[PBEsol+DMFT] CaMn2Sn2 [#139] (remark: not the ground state): calculated VBM–CBM gap = 0.00 eV